First-principles data

HSE06 predicts that Al on Zr's site next to N on O's site in HfZrO4 (Pc) (polar orthorhombic phase, Hf and Zr in alternate (001) planes, charge -1, spin 1/2, on the O site with 1 Hf and 2 Zr at a mean 2.11 Å, about C1 symmetry, nucleus: Al with 5 O at 1.92 to 2.06 Å and 1 N at 1.97 Å, part of the defect, 1.97 Å from the atom with the most spin) has a ²⁷Al quadrupolar coupling constant of -6.37 MHz, a ηQ of 0.45, a spin-up minus spin-down electron count in the atom's Voronoi cell of -0.003 electrons, a s-projected spin magnetization within the atom's PAW sphere of -0.004 electrons, a PAW-sphere p spin population of the atom of -0.004 electrons and a d-orbital spin population in the atom's PAW sphere of 0.001 electrons.
TASK on r2SCAN geometries predicts that β-Ga2O3 (C2/m) with La on 8.33% of the Ga sites (3.2×10²¹ cm⁻³) (periodic array of neutral dopants, site beside 6 O, at the undoped r2SCAN lattice, no spin-orbit coupling) (remark: not checked against measurements; the host is distorted throughout the cell) has a number of free carriers each dopant contributes to the host bands of 0.00.
ωB97M-V/SMD//B3LYP-D4 predicts that the oxidation by aqueous peracetic acid plus HF of the Si-Si back bond of SiH2-Si on an edge of an H-capped Si10 cluster ((100) model) (3 additional explicit water molecules, 1 M preassociated etchant, stepwise oxidation) (remark: this method missed its lab check) has an E_elec(RC) rel. to isolated reactants of -31.2 kJ/mol, an electronic energy ΔE of the first TS (formation of the silicon-oxygen bond) with the isolated reactants as zero of 56.5 kJ/mol, an adduct-intermediate electronic energy measured from the reactants at infinite separation of 43.3 kJ/mol, an electronic energy of the second transition state relative to the separated reactants (Si-O forms, Si-Si breaks and O-O breaks) of 63.6 kJ/mol and a relative electronic energy of the product complex (separated reactants set to zero) of -504.8 kJ/mol.
r2SCAN with a full core hole predicts that an O atom (neighbours Zn at 1.93 Å (which has 4 O), Zn at 2.05 Å (5 O), Zn at 2.05 Å (6 O), In at 2.12 Å (6 O)) in amorphous In-Zn-O with In:Zn = 1:1 (pristine structure from quench run 6, 1 eV line broadening, absolute energy scale set by the measured peak of ZnO) (remark: such values missed their lab check; a learned potential made the glass) has an onset energy of the oxygen K-edge NEXAFS spectrum at the 0.25 Mb level of 532.01 eV, a center of gravity of the O K-edge absorption from 528 to 548 eV of 538.60 eV, a 1st peak energy in O K-XANES (of 2 peaks) of 534.9 eV and a position of the 2nd of 2 oxygen K-edge absorption peaks of 538.2 eV.
HSE06 (partly with r2SCAN force constants) + T-matrix and Boltzmann transport predicts that a Fe substitutional on C in 4H-SiC (4H, quasi-cubic C site (k), defect charge +1, 1 unpaired electron, Fe relaxed away from the site, vacancy–interstitial-like, phonon–free-carrier scattering neglected, defect density 1e20 cm⁻³) (remark: the same calculation in r2SCAN missed its lab check on dopants that give free carriers; leaves out scattering by the defect's spin or reorientation; from a small supercell, whose images affect the defect strongly) has an average defect scattering rate of 2 THz phonons from mass contrast alone of 0.19 ns⁻¹, an average defect scattering rate of 3 THz phonons from mass contrast alone of 1.1 ns⁻¹, an average defect scattering rate of 4 THz phonons from mass contrast alone of 4.7 ns⁻¹, an average defect scattering rate of 6 THz phonons from mass contrast alone of 61 ns⁻¹, an average defect scattering rate of 8 THz phonons from mass contrast alone of 120 ns⁻¹ and an average defect scattering rate of 12 THz phonons from mass contrast alone of 49 ns⁻¹.
r2SCAN on HSE06 geometries predicts that a N substitutional on O neighboring a N substitutional on O in theta-Al2O3 (charge -1, spin 1/2, on the O site with 3 Al at a mean 1.79 Å and the O site with 3 Al at a mean 1.79 Å, about C2h symmetry, nucleus: O with 3 Al at 1.75 to 1.90 Å, 2.81 Å from the atom with the most spin, mean of 4 alike) (remark: this charge is never the stable one) has a ¹⁷O CQ of 2.81 MHz and a spin-up minus spin-down electron count in the atom's Voronoi cell of 0.005 electrons.
DD-PBE0 on HSE06 geometries gives an Al substitutional on Hf neighboring a N substitutional on O in ferroelectric orthorhombic HfO2 (charge +3, spin 1/2, on the O site with 3 Hf at a mean 2.10 Å, about C1 symmetry, nucleus: O with 1 N at 1.32 Å and 2 Hf at 2.16 to 2.52 Å, 1.32 Å from the atom with the most spin) (remark: the electron may be partly the host's own) a ¹⁷O A_iso of -21.4 MHz, a ¹⁷O anisotropic hfi parameter (A∥ − a)/2 of -41.1 MHz, a ¹⁷O CQ of -11.5 MHz and a spin-up minus spin-down electron count in the atom's Voronoi cell of 0.227 electrons.
HSE06 predicts that an N vacancy near the interface of SiO2 on polar GaN surfaces (depth 5.9 Å in the GaN, N-polar (000-1) face against SiO2, interface 2) (remark: one site in one model; shallow levels aren't counted) has a stable charge state at the VBM of GaN of 3 e and a thermodynamically stable charge state at EF = E_CBM in GaN of -1 e.
LAK with a full core hole on r2SCAN geometries gives an O atom (neighbours Ga at 1.91 Å (which has 5 O), In at 2.05 Å (5 O), In at 2.05 Å (5 O)) in a-InGaZnO (In:Ga:Zn = 2:3:1) (pristine structure from quench run 4, 1 eV line broadening, absolute energy scale set by the measured peak of ZnO) (remark: such values missed their lab check; a learned potential made the glass) an onset energy of the oxygen K-edge NEXAFS spectrum at the 0.25 Mb level of 531.64 eV, a center of gravity of the O K-edge absorption from 528 to 548 eV of 538.55 eV, a 1st peak energy in O K-XANES (of 3 peaks) of 533.4 eV, a position of the 2nd of 3 oxygen K-edge absorption peaks of 538.9 eV and a hν at O K-edge XAS peak 3 of 3 of 546.5 eV.
DD-PBE0 on HSE06 geometries predicts that Ge on Zr's site next to Ge on Zr's site in monoclinic ZrO2 (P21/c) (charge +1, spin 1/2, about Ci symmetry, nucleus: Zr with 7 O at 2.03 to 2.44 Å, 3.92 Å from the atom with the most spin, mean of 2 alike) has a ⁹¹Zr quadrupole coupling constant CQ of -38.9 MHz and a spin-up minus spin-down electron count in the atom's Voronoi cell of 0.000 electrons.
r2SCAN with HSE06 band edges predicts that Pd on Ge's site in α-quartz GeO2 (P3121) (remark: less sure for a partly filled d or f shell; the host's gap may be too narrow) has an E(+1/0) - E_VBM of 1.66 eV, an E_CBM - E(+1/0) of 3.83 eV, an E(0/−1) - E_VBM of 3.17 eV, an E_CBM - E(0/−1) of 2.31 eV, an E(−1/−2) - E_VBM of 4.82 eV and an E_CBM - E(−1/−2) of 0.66 eV.
PBEsol ΔSCF on HSE06 geometries gives a Hf atom (bonded to 5 O at 1.97 to 2.20 Å; 2.0 Å from the defect's centre; 1.8 Å into the monoclinic HfO2 from the interface) at an O vacancy (charge -2; 3.5 Å into the monoclinic HfO2 from the interface) in a stack of monoclinic HfO2(001) on amorphous SiO2 (remark: atoms' shifts narrowly missed their lab check; one small model of the interface; the frozen core made Hf's shifts 21% too large in test molecules) an EB(Hf 4f) − mean EB(Hf 4f, interior of defect-free monoclinic HfO2) of -2.21 eV, a Hf 4f binding energy shift due to initial-state effects, taking as reference the mean line inside the defect-free monoclinic HfO2 layer of -1.59 eV and a final-state relaxation contribution to the Hf 4f BE shift relative to the average for atoms inside pristine monoclinic HfO2 of -0.62 eV.